When the aqueous Ge(SiH3)3-OH + F⁻ reaction (Ge–O cleavage, SiGe cluster model) (3 additional explicit water molecules, 1 M etchant, associative mechanism) is calculated with PBE0-D3(BJ)/SMD//B3LYP-D4 (remark: this method missed its lab check; the change with temperature is unreliable; rough, as its top isn't a saddle), the log10 of the Eyring rate per bond in s⁻¹ (80 °C, 1 mol/L of etchant) is -1.1.
We ran r2SCAN on an O atom (bonded to 1 In and 2 Ga; 3.22 Å from the defect) at interstitial H (charge -1; as H on metal; nearest metals Ga at 1.7 Å, Ga at 1.8 Å, Ga at 2.6 Å, Zn at 2.7 Å and In at 3.1 Å) in amorphous InGaZnO_x (In/Ga/Zn molar ratio 1/4/1) (remark: such values missed their lab check; a learned potential made the glass; usually not the lowest form at this charge) and found that its quadrupole coupling C_Q of ¹⁷O is 5.74 MHz and its field-gradient asymmetry η is 0.54.
We ran RPBE on r²SCAN+rVV10 geometries on a shorted capacitor of polar (Pca21) Hf0.5Zr0.5O2 (001) on Ti-ended TiN(111) and under Ta-ended TaN(111) (8 cation planes thick, ordered alloy, rock-salt TiN and rock-salt TaN strained to fit the film, abrupt single-domain model, polarization counted from cubic fluorite, at the top electrode) (remark: the same calculation in r2SCAN+rVV10 missed its lab check; an electrode reconstructed; includes any change in the interface's bonding) and found that its change in the electron barrier on polarization switching (pointing away from the electrode minus toward it) is -0.75 eV.
We ran r2SCAN on a Zn atom (bonded to 4 O; 2.54 Å from the defect) at interstitial H (charge -1; as a hydroxyl; nearest metals Zn at 2.5 Å, Zn at 2.5 Å, Zn at 3.3 Å, Zn at 3.4 Å and Zn at 3.6 Å) in amorphous Ga-Zn oxide (Ga:Zn = 1:5) (remark: not checked against measurements; a learned potential made the glass; it may ionize in a larger cell; metals trap two of the electrons, and in HSE06 such forms are almost never as stable as charge +1; without the cell's charged background, about 0.2 eV higher per unit of positive charge; with the core hole its sign may differ) and found that its initial-state Zn 1s binding-energy shift (relative to its element's mean in the defect-free film) is -0.12 eV and its initial-state Zn 1s binding-energy shift (relative to the same atom without the defect) is -0.25 eV.
When a Ga atom (bonded to 4 O; 2.69 Å from the defect) at interstitial H (charge -1; as H on metal; nearest metals In at 1.8 Å, Ga at 2.5 Å, Ga at 2.7 Å, Ga at 2.9 Å and Ga at 3.0 Å) in amorphous indium-gallium oxide (1:5 In:Ga) is calculated with r2SCAN (remark: not checked against measurements; a learned potential made the glass; usually not the lowest form at this charge; without the cell's charged background, about 0.2 eV higher per unit of positive charge; with the core hole its sign may differ), the initial-state Ga 1s binding-energy shift (relative to its element's mean in the defect-free film) is -0.39 eV and the initial-state Ga 1s binding-energy shift (relative to the same atom without the defect) is -0.11 eV.
We ran a mean-field microkinetic model on r²SCAN+rVV10//rev-vdW-DF2 (worse than guessing on published processes) on thermal ALD of Mo2N on Mo/N-terminated β-Mo2N(001) from MoBr4, then H2, then NH3 (doses: 10 Pa for 2 s then 100 Pa for 10 s then 100 Pa for 10 s, with 5 s purges) (remark: this model missed its lab check; the model lacks some of a nitride's states, so a lack of growth may be false; growth from the precursor alone may be false; saturation is unsure, as dense layers rebuild the surface; no growth of Mo2N, with solid MoBr2 favoured; that may be false, as this functional puts deposition too far uphill) and found that its net Mo growth per cycle (100 °C) is 0.00 atoms/nm² and its net N growth per cycle (100 °C) is 0.00 atoms/nm².
We ran PBEsol on HSE06 geometries on Si on Hf's site next to W on Hf's site in HfZrO4 [Pc] (polar orthorhombic phase, Hf and Zr in alternate (001) planes, charge +1, spin 1/2, about C1 symmetry, nucleus: Si with 4 O at 1.64 to 1.69 Å, part of the defect, 4.15 Å from the atom with the most spin) (remark: the isotropic part lacks core polarization) and found that its isotropic ²⁹Si hyperfine coupling a is -0.06 MHz and its axial ²⁹Si hyperfine coupling b (A∥ = a + 2b) is -0.20 MHz.
When the dissociation of Rh(acac)3* into Rh(acac)2* and acac* on Rh(211) with 5.6 preadsorbed O atoms per nm² (1.78 nm² cell, acac: acetylacetonate) is calculated with harmonic transition-state theory on RPBE//rev-vdW-DF2 (remark: any barrier to entering the layer is left out; DFT didn't follow the whole path; may be too fast, as any rise to the separated fragments isn't counted), the log10 of the reaction probability per collision from the gas (300 °C, if the layer doesn't block it) is -27.5.
We ran ωB97X-V on the transition state of the gas-phase reaction MoO2(acac)2 + cyclo[NHSiH2NHSiH2] → MoO2(NHSiH2NHSiH2OC(CH3)(CHC(O)(CH3)))(acac) (singlet path; second reactant: a molecular model of a silazane ring of two Si; surface modeled: silicon nitride; acac: acetylacetonate) (remark: another of the model's groups binds in the highest saddle, which may lie too low) and found that its magnitude of the imaginary frequency is 60 cm-1, its O-H distance (additional bond between the two reactants) is 1.74 Å, its O-H Mayer bond order (additional bond between the two reactants) is 0.14 and its total Hirshfeld charge on the first reactant's atoms is 0.04 e.
We ran RPBE//rev-vdW-DF2 on N(CH3)2* → CH3NCH2* + H* on Si-terminated Mo3Si(110) with 11.8 Si/nm² preadsorbed (periodic surface cell of 1.35 square nanometres) (remark: the barrier may be too low, as DFT didn't follow the whole path) and found that its energy of the transition state less that on the clean surface, both relative to the gas is 0.08 eV.
We ran r²SCAN+rVV10 on an unsupported (-111) nanosheet comprising 6 cationic layers of m-ZrO2 (P21/c) (with 2 H2O taken up on each face, doped with 1 Al for Zr and 1 interstitial H per 44 Å² cell, dopants in the middle layers) (remark: not checked against measurements) and found that its mean effective coordination number of Al is 5.7, its mean bond length of Al is 1.942 Å, its mean Bader charge of Al is 2.52 e, its shortest distance from Al to H is 2.25 Å and its mean change in the bond vectors far from the dopants is 0.04 Å.
We ran CCSD(T)//ωB97X-D3(BJ) on the reaction NbF5(NH3)(g) + e⁻ → NbF5⁻(g) + NH3⁺(g) + e⁻ (remark: not checked against measurements) and found that its thermochemical threshold energy at 0 K is 9.47 eV.
When an O atom (bonded to 4 In; 3.19 Å from the defect) at interstitial H (charge +1; as a hydroxyl; nearest metals In at 2.3 Å, Ga at 2.4 Å, Ga at 2.7 Å, In at 3.0 Å and In at 3.2 Å) in amorphous indium-gallium oxide (2:1 In:Ga) is calculated with r2SCAN (remark: such values missed their lab check; a learned potential made the glass), the quadrupole coupling C_Q of ¹⁷O is -2.83 MHz and the field-gradient asymmetry η is 0.78.
When 4H-SiC (P63mc) with Ti on 2.78% of the C sites (1.3×10²¹ cm⁻³) (periodic array of neutral dopants, site beside 4 Si (quasi-cubic), at the undoped r2SCAN lattice, site symmetry m, no spin-orbit coupling) is calculated with LAK on r²SCAN geometries (remark: not checked against measurements), the mean energy of the Ti d level in the conduction band (above the valence band edge) is 3.45 eV, the bottom of the Ti d level in the conduction band (above the valence band edge) is 3.04 eV, the top of the Ti d level in the conduction band (above the valence band edge) is 5.51 eV, the filling of the Ti d level in the conduction band is 0.0 % and the share on Ti of the Ti d level in the conduction band is 48 %.
We ran RPBE-D3(0) on r²SCAN+rVV10 geometries on one Si atom on free-standing graphene with a trivacancy (remark: barely checked against measurements) and found that its binding energy (at its deepest site, against the free atom, positive if bound) is 6.93 eV and its energy relative to an adatom on the pristine sheet (at its deepest site) is -6.50 eV.
When a Sn atom (bonded to 3 Co of the surface) of reacted SnCl4 (split into Sn (on Co) and 4 × Cl (on Co)) on pristine Co(0001) (areal coverage of 1.19 per square nanometer) is calculated with r²SCAN ΔSCF on r²SCAN+rVV10 geometries (remark: its lab check passed, but had no case like this; its calibration, in a metal, may not carry over; other products may be lower), the core-level Sn 3d5/2 binding energy (from the Fermi level, calibrated to one measured line) is 484.70 eV.
We ran r2SCAN on a (V_O + 2H) defect near the interface of orthorhombic Hf0.5Zr0.5O2(100) on an amorphous SiO2 layer (1.9 Å into the a-SiO2 from interface 1) (remark: one site in one model; not checked against measurements) and found that its binding energy (positive if bound) relative to 2 free H atoms (charge +1 before and after) is 5.11 eV and its binding energy (positive if bound) relative to 2 free H atoms (Fermi level at the CBM of orthorhombic Hf0.5Zr0.5O2) is 5.70 eV.
We ran r2SCAN on substitutional Nb on the Ta site in amorphous Ru37Ta37N26 (mean value over the sites sampled) (remark: a learned potential made the glass) and found that its Bader charge of Nb is 1.58 e, its Bader volume of Nb is 12.8 Å³, its magnetic moment of Nb is 0 μB and its distance from Nb to its nearest atom is 2.08 Å.
When an interstitial H atom close to the interface of amorphous Al2O3 with single-layer MoS2 (0.3 Å inside 1L MoS2 from interface #2, 1 O neighbours at charge +1, 1 S neighbours at charge -1) is calculated with HISS (remark: one site in one model; a metastable level in HSE06; the same calculation in HSE06 missed its lab check), the transition level above valence band of monolayer MoS2 (0/-1) is 2.01 eV.
When the complex formed by a substitutional Al dopant and a substitutional N dopant (Al_Ge–N_Ge) in Ge (at the measured lattice, charge -1, spin 1/2, about Cs symmetry, nucleus: N with 1 Al at 1.90 Å and 2 Ge at 1.94 to 1.95 Å, part of the defect, 2.87 Å from the atom with the most spin) is calculated with DD-PBE0 on HSE06 geometries (remark: this charge is never the stable one), the isotropic ¹⁴N hyperfine coupling a is 48.6 MHz, the axial ¹⁴N hyperfine coupling b (A∥ = a + 2b) is 4.99 MHz and the net spin on the atom (in its Voronoi cell) is 0.126 electrons.
When an O atom (bonded to 4 In; 3.65 Å from the defect) at interstitial H (charge +1; as a hydroxyl; nearest metals Zn at 2.5 Å, In at 2.6 Å, In at 2.6 Å, In at 3.0 Å and Zn at 3.2 Å) in amorphous In-Zn oxide (In:Zn = 5:1) is calculated with r2SCAN (remark: not checked against measurements; a learned potential made the glass; without the cell's charged background, about 0.2 eV higher per unit of positive charge; with the core hole its sign may differ), the initial-state O 1s binding-energy shift (relative to its element's mean in the defect-free film) is 0.16 eV and the initial-state O 1s binding-energy shift (relative to the same atom without the defect) is 0.06 eV.
We ran r²SCAN+rVV10 + harmonic transition-state theory on rescaled rev-vdW-DF2 geometries and vibrations on inward diffusion of P at the Ru(10-11) surface (1.5 P atoms/nm², from its most stable site on the surface to that 2.15 to 4.3 Å deep) (remark: not checked against measurements; the saddle leads to a state with a displaced host atom) and found that its log10 of the rate constant in s⁻¹ (200 °C) is -52.1, its log10 of the rate constant in s⁻¹ (300 °C) is -40.8 and its log10 of the rate constant in s⁻¹ (400 °C) is -32.9.
When a C atom (in C8H13Pt; bonded to 3 H and Pt; C-Pt 2.01 Å) of reacted Pt(MeCp)Me3 (split into C8H13Pt (on Ge and Si) and CH3 (on Si)) on clean Si0.5Ge0.5(100)-p(2×2) with buckled dimers (areal coverage of 0.82 per square nanometer) is calculated with r²SCAN ΔSCF on r²SCAN+rVV10 geometries (remark: its lab check passed, but had no case like this; one random arrangement of the alloy; other products may be lower; less sure, as electrons probably drifted into a level that the hole pulls down), the core-level C 1s binding energy (from the vacuum level of the adsorbate-free surface, calibrated to one measured line) is 289.46 eV.
We ran r²SCAN on r²SCAN+rVV10 geometries on a Co atom (bonded to 4 C and Co) of intact adsorbed dicobalt hexacarbonyl tert-butylacetylene on bare β-Si3N4 (0001) surface (areal coverage of 0.67 per square nanometer) (remark: the surface is metastable, as it has a lower form; partly dissociated, with a bond stretched by over 18%; at best metastable, as a reacted form is lower; a bond of the surface opens) and found that its Bader charge of Co (ground state) is 0.71 e, its Bader charge of Co (with the core hole, counting its charge) is 0.52 e and its adsorbate's gain of Bader electrons with the core hole (which overstates the charge transfer) is 0.50.
We ran r2SCAN on an In atom (bonded to 5 O; to 6 O without the defect; 2.91 Å from the defect) at an O vacancy (charge 0; the missing O was bonded to 4 In; nearest metals In at 1.7 Å, In at 2.0 Å, In at 2.5 Å, In at 2.9 Å and Zn at 3.7 Å) in amorphous In-Ga-Zn oxide (In:Ga:Zn = 10:1:1) (remark: such values missed their lab check, which had only other elements; a learned potential made the glass; the sign means little, as η is near 1) and found that its quadrupole coupling C_Q of ¹¹⁵In is -174 MHz and its field-gradient asymmetry η is 0.94.
We ran RPBE//rev-vdW-DF2 on the reaction Ir(cod)(Cp)* → Ir(cyclo[CCH2CH2CHCHCH2CH2CH])(Cp)* + H* on Ir(211) precovered with 7.7 CO per nm² (1.82 nm² cell, cod: 1,5-cyclooctadiene) (remark: the clean surface was searched harder than the layer; it binds differently on the clean surface) and found that its energy of the transition state less that on the clean surface, both relative to the gas is 2.36 eV.
We ran HSE06 ΔSCF on r²SCAN+rVV10 geometries on a surface Hf atom (bonded to 6 O, and to O of the adsorbate; 1.8 Å below the adsorbate-free surface's top heavy atom) beside intact adsorbed SiMe3(OH) on surface-hydroxylated m-HfO2(-111) (2.3 OH_t and 2.3 OH_br per nm²) (areal coverage of 0.76 per square nanometer) (remark: its lab check passed, but had no case like this; less sure for a transition metal in a compound) and found that its core-level Hf 4f7/2 binding-energy shift (relative to the substrate's own line) is 0.21 eV.
When the complex formed by O-site N and an O vacancy (N_O–V_O) in monoclinic Ga2O3 (at O sites with 4 Ga neighbors (average 2.01 Å) and 3 Ga neighbors (average 1.87 Å), spin moment 1 μB in the 0 charge state and 0 μB in the -1 charge state, with the 0 charge state in a metastable structure) is calculated with HISS (remark: one charge is never the lowest (negative U); the host also self-traps holes; such values missed their lab check), the emission width at 0 K (hole capture at charge -1) is 0.53 eV.
When a Ga dangling bond (backed by three As) near the interface of Al2O3 on In0.5Ga0.5As(110) (1.2 Å into the In0.5Ga0.5As from interface 1, the upper (110) face of In0.5Ga0.5As against Al2O3, total charge 0, reaction: Ga• + NH3 → Ga-NH2 + H) is calculated with HISS (remark: one path at one site in one model; the dangling bond's spin starts on another atom; the released atom ends up bonded, not free; not checked against measurements), the energy of the initial state relative to the neutral dangling bond alone and NH3 in the gas is 0.04 eV, the energy of the transition state relative to the neutral dangling bond alone and NH3 in the gas is 1.31 eV and the energy of the final state relative to the neutral dangling bond alone and NH3 in the gas is -0.61 eV.
We ran harmonic transition-state theory on RPBE//rev-vdW-DF2 on the reaction Ru(EtCp)2* → Ru(EtCp)* + (EtCp)* on Al-terminated RuAl(100) precovered with 2.5 CH3 per nm² (periodic surface cell of 1.61 square nanometres) (remark: the saddle has no imaginary mode on a rigid slab; DFT didn't follow the whole path; may be too fast, as any rise to the separated fragments isn't counted; the reactant is unbound in this method, so this means little) and found that its log10 of the forward rate constant in s⁻¹ (200 °C) is -14.3, its log10 of the forward rate constant in s⁻¹ (300 °C) is -9.7 and its log10 of the forward rate constant in s⁻¹ (400 °C) is -6.5.
We ran harmonic transition-state theory on RPBE//rev-vdW-DF2 on the reaction cyclo[CH2CH2CH2CH2CH2]* → cyclo[CH2CH2CH2CH2CH]* + H* on Si/Ti-terminated Ti5Si3(0001) (remark: the program warned about an electronic state) and found that its log10 of the backward rate constant in s⁻¹ (300 °C, per site at unit coverages) is -4.2 and its log10 of the reaction probability per collision from the gas (300 °C) is -11.1.
When an unsupported (112) film with a thickness of 0.68 nm, made of AsNb [I4_1md, No. 109] (6 atomic layers thick, different top and bottom surfaces, ordered adsorption of N (3.2 atoms/nm²) on the Nb-terminated top only, conduction along [11-1] at 300 K) is calculated with PBEsol on rescaled r²SCAN geometries (remark: not checked against measurements; functionals differ widely on its moments), the ballistic conductance per width is 2.28 G₀/nm, the ballistic conductance per cross-sectional area is 0.263 ×10¹⁵ S/m², the ratio to the bulk's ballistic conductance per area is 8.07, the ratio to the bulk's conductivity (at the same constant relaxation time) is 4.40 and the ratio to the clean film's ballistic conductance (along the same crystal direction) is 0.626.